Calculated properties

Au$_2$CuLa$_2$ (C2/m, monoclinic), (20$\bar{1}$) surface plane
functional: r²SCAN
surface energy: 0.8 J/m²